DFT results

transition-state theory on rev-vdW-DF2//r2SCAN+rVV10 gives the reaction O-[C3H9Si]* + MoOCl4 → O-MoCl4(O[C3H9Si])* at a full inhibitor layer of (dimethylamino)trimethylsilane (bound by SiMe3(NMe2) + H* → SiC3H9* + C2H7N; 2.7 per nm²) on amorphous Al2O3 with 7.2 OH per 100 Å² of surface (1.11 nm² supercell, gas pressure 10 Pa) (remark: not checked against measurements; an unconfirmed saddle; one patch of a glass that a learned potential made; the product can fall back, so it assumes a further step that takes 1 s; the slab has a lower form; with estimated vibrations) a log10 of the net turnover frequency in s⁻¹ at 250 °C, neglecting competing reactions of -11.5, a log10 of the net turnover frequency in s⁻¹ at 400 °C, neglecting competing reactions of -9.2 and a log10 of the net turnover frequency in s⁻¹ at 550 °C, neglecting competing reactions of -9.3.
transition-state theory on r2SCAN+rVV10 predicts that the reaction MoF6 → MoF5* + F* at a full inhibitor layer of acetic acid (bound by AcOH + OH* → C2H3O2* + H2O; 3.4 per nm²), less one molecule per cell, on amorphous SiO2 with 4.1 OH per nm² (1.45 nm² cell, gas at 10 Pa) (remark: not checked against measurements; an unconfirmed saddle; one patch of a glass that a learned potential made; the product can fall back, so it assumes a further step that takes 1 s; the slab has a lower form; with estimated vibrations) has a log10 of the net turnover frequency in s⁻¹ at 250 °C, neglecting competing reactions of -12.6, a log10 of the net turnover frequency in s⁻¹ at 400 °C, neglecting competing reactions of -12.7 and a log10 of the net turnover frequency in s⁻¹ at 550 °C, neglecting competing reactions of -12.8.
transition-state theory on optB88-vdW//r2SCAN+rVV10 gives the reaction Hf(NMe2)4 → C8H23HfN4* + H* (by C-H scission; Hf(NMe2)4 = tetrakis(dimethylamido)hafnium) at a full inhibitor layer of trimethylamine (bound by NMe3 → C3H8N* + ½ H2; 3.2 per nm²), less one molecule per cell, on clean ruthenium (0001) surface (1.57 nm² supercell, gas pressure 10 Pa) (remark: not checked against measurements; assumes that the H is carried off; with estimated vibrations) a log10 of the net turnover frequency in s⁻¹ at 150 °C, neglecting competing reactions of -1.7, a log10 of the net turnover frequency in s⁻¹ at 250 °C, neglecting competing reactions of -2.7 and a log10 of the net turnover frequency in s⁻¹ at 350 °C, neglecting competing reactions of -3.3.
transition-state theory on ωB97M-V//r2SCAN+rVV10 predicts that the reaction BCl3 → BCl2* + Cl* on amorphous HfO2 with 6.7 OH per 100 Å² of surface (1.19 nm² supercell, gas pressure 10 Pa) (remark: r2SCAN+rVV10 missed its lab check on sticking probabilities; includes a surface proton's move; one patch of a glass that a learned potential made; other bonds change too; the product can fall back, so it assumes a further step that takes 1 s) has a log10 of the net turnover frequency in s⁻¹ at 150 °C, neglecting competing reactions of -0.3, a log10 of the net turnover frequency in s⁻¹ at 250 °C, neglecting competing reactions of -0.1, a log10 of the net turnover frequency in s⁻¹ at 350 °C, neglecting competing reactions of 0.0 and a log10 of the net turnover frequency in s⁻¹ at 450 °C, neglecting competing reactions of 0.1.
transition-state theory on optB88-vdW//r2SCAN+rVV10 gives the reaction RuCp2 → C10H9Ru* + H* (by C-H scission, with the H going to the surface's N; RuCp2 = bis(cyclopentadienyl)ruthenium) at a full inhibitor layer of bis(dimethylamino)dimethylsilane (bound by SiMe2(NMe2)2 → SiC4H12N* + C2H6N*; 1.1 per nm²) on bare TiN(100) (1.78 nm² cell, gas at 10 Pa) (remark: not checked against measurements; its electronic state is in doubt; the product can fall back, so it assumes a further step that takes 1 s; with estimated vibrations) a log10 of the net turnover frequency in s⁻¹ at 150 °C, neglecting competing reactions of -18.2, a log10 of the net turnover frequency in s⁻¹ at 250 °C, neglecting competing reactions of -17.1 and a log10 of the net turnover frequency in s⁻¹ at 350 °C, neglecting competing reactions of -16.3.
transition-state theory on optB88-vdW//r2SCAN+rVV10 gives the reaction Zr(NMe2)4 → Zr(NMe2)3* + NMe2* (Zr(NMe2)4 = tetrakis(dimethylamido)zirconium) at a full inhibitor layer of acetic acid (bound by AcOH → C2H3O2* + ½ H2; 7.4 per nm²) on clean tungsten (110) surface (1.48 nm² supercell, gas pressure 10 Pa) (remark: not checked against measurements; from a constrained structure, not a true saddle; the final products' energy is unknown; the inhibitors move aside, over an unknown barrier; with estimated vibrations) a log10 of the net turnover frequency in s⁻¹ at 150 °C, neglecting competing reactions of -74.1, a log10 of the net turnover frequency in s⁻¹ at 250 °C, neglecting competing reactions of -61.2 and a log10 of the net turnover frequency in s⁻¹ at 350 °C, neglecting competing reactions of -52.4.
transition-state theory on optB88-vdW//r2SCAN+rVV10 gives the reaction Mo(C6H6)2 → C12H11Mo* + H* (by C-H scission) at a full inhibitor layer of acetic acid (bound by AcOH → C2H3O* + O* + ½ H2; 3.9 per nm²) on clean molybdenum (110) surface (1.54 nm² supercell, gas pressure 10 Pa) (remark: not checked against measurements; a structure isn't fully relaxed; assumes that the H is carried off; the top may be a constrained point on the way into the layer; with estimated vibrations) a log10 of the net turnover frequency in s⁻¹ at 150 °C, neglecting competing reactions of -14.9, a log10 of the net turnover frequency in s⁻¹ at 250 °C, neglecting competing reactions of -10.5 and a log10 of the net turnover frequency in s⁻¹ at 350 °C, neglecting competing reactions of -8.8.
transition-state theory on HSE06-D3(BJ)//r2SCAN+rVV10 gives the reaction Ru(tmm)(CO)3 → Ru(tmm)(CO)2* + CO (Ru(tmm)(CO)3 = tricarbonyl(trimethylenemethane)ruthenium) at a full inhibitor layer of butylamine (bound by BuNH2 → C4H11N*; 1.7 per nm²), less one molecule per cell, on amorphous Si3N4, surface groups: 4.3 NH2/nm² + 4.3 NH/nm² (1.16 nm² supercell, gas pressure 10 Pa) (remark: not checked against measurements; a lower path may exist; an unconfirmed saddle; its edge-sharing tetrahedra may be unusually reactive; one patch of a glass that a learned potential made; other bonds change too; the slab has a lower form; the top may be a constrained point on the way into the layer; with estimated vibrations) a log10 of the net turnover frequency in s⁻¹ at 150 °C, neglecting competing reactions of -10.9, a log10 of the net turnover frequency in s⁻¹ at 250 °C, neglecting competing reactions of -8.9 and a log10 of the net turnover frequency in s⁻¹ at 350 °C, neglecting competing reactions of -7.5.
transition-state theory on rev-vdW-DF2//r2SCAN+rVV10 predicts that the reaction NH2* + butanal → N=C4H8* + H2O on AlN(0001) fully covered by NH2 and NH3 in a 3:1 ratio, one per top Al site (1.00 nm² supercell, gas pressure 10 Pa) (remark: this method missed its lab check on sticking probabilities; a higher saddle may lie on the way; a lower path may exist; a lower, reacted state exists; other bonds change too; the polar slab has an unscreened field; with estimated vibrations) has a log10 of the net turnover frequency in s⁻¹ at 150 °C, neglecting competing reactions of -20.5, a log10 of the net turnover frequency in s⁻¹ at 250 °C, neglecting competing reactions of -16.9, a log10 of the net turnover frequency in s⁻¹ at 350 °C, neglecting competing reactions of -14.4 and a log10 of the net turnover frequency in s⁻¹ at 450 °C, neglecting competing reactions of -12.6.
transition-state theory on optB88-vdW//r2SCAN+rVV10 predicts that the reaction Ru(dmpd)2 → C14H21Ru* + H* (by C-H scission; Ru(dmpd)2 = bis(2,4-dimethylpentadienyl)ruthenium) on bare C54-TiSi2(001) (1.57 nm² cell, gas at 10 Pa) (remark: r2SCAN+rVV10 missed its lab check on sticking probabilities; a higher saddle may lie on the way; assumes that the H is carried off; crowded by its periodic images; includes a rearrangement of the surface; other bonds change too; the adsorbed molecule has a nearly broken bond; the slab has a lower form) has a log10 of the net turnover frequency in s⁻¹ at 150 °C, neglecting competing reactions of -2.0, a log10 of the net turnover frequency in s⁻¹ at 250 °C, neglecting competing reactions of 0.6, a log10 of the net turnover frequency in s⁻¹ at 350 °C, neglecting competing reactions of 2.4 and a log10 of the net turnover frequency in s⁻¹ at 450 °C, neglecting competing reactions of 3.5.
transition-state theory on optB88-vdW//r2SCAN+rVV10 gives the reaction MoO2Cl* + H2 → MoHOCl(OH)* on hydroxylated monoclinic ZrO2(-111), with 4.5 bridging OH per nm², carrying the product of O-H* + MoO2Cl2 → O-MoO2Cl* + HCl (1.33 nm² supercell, gas pressure 10 Pa) (remark: not checked against measurements; the precursor's own reaction is doubtful; the product can fall back, so it assumes a further step that takes 1 s; with estimated vibrations) a log10 of the net turnover frequency in s⁻¹ at 150 °C, neglecting competing reactions of -18.8, a log10 of the net turnover frequency in s⁻¹ at 250 °C, neglecting competing reactions of -17.4, a log10 of the net turnover frequency in s⁻¹ at 350 °C, neglecting competing reactions of -16.5 and a log10 of the net turnover frequency in s⁻¹ at 450 °C, neglecting competing reactions of -15.8.
transition-state theory on optB88-vdW//r2SCAN+rVV10 gives the reaction HfCl4 → HfCl3* + Cl* at a full inhibitor layer of butanethiol (bound by BuSH → C4H9S* + ½ H2; 6.1 per nm²) on bare Cu(111) (1.48 nm² cell, gas at 10 Pa) (remark: not checked against measurements; a higher saddle may lie on the way; a product has no bond to the surface, and might desorb; an inhibitor lifts off the surface, over an unknown barrier; includes a rearrangement of the surface; the inhibitors move aside, over an unknown barrier; with estimated vibrations) a log10 of the net turnover frequency in s⁻¹ at 150 °C, neglecting competing reactions of -21.6, a log10 of the net turnover frequency in s⁻¹ at 250 °C, neglecting competing reactions of -17.4 and a log10 of the net turnover frequency in s⁻¹ at 350 °C, neglecting competing reactions of -14.6.
transition-state theory on rev-vdW-DF2//r2SCAN+rVV10 predicts that the reaction O-[C3H9Si]* + Ru(EtCp)2 → O-Ru(EtCp)* + [C3H9Si]EtCp (Ru(EtCp)2 = bis(ethylcyclopentadienyl)ruthenium) at a full inhibitor layer of (dimethylamino)trimethylsilane (bound by SiMe3(NMe2) + H* → SiC3H9* + C2H7N; 3.9 per nm²), less one molecule per cell, on amorphous Ta2O5 with 4.7 OH per nm² (1.27 nm² cell, gas at 10 Pa) (remark: not checked against measurements; a higher saddle may lie on the way; crowded by its periodic images; from a constrained structure, not a true saddle; one patch of a glass that a learned potential made; the slab has a lower form; with estimated vibrations) has a log10 of the net turnover frequency in s⁻¹ at 150 °C, neglecting competing reactions of -31.2, a log10 of the net turnover frequency in s⁻¹ at 250 °C, neglecting competing reactions of -25.7 and a log10 of the net turnover frequency in s⁻¹ at 350 °C, neglecting competing reactions of -21.9.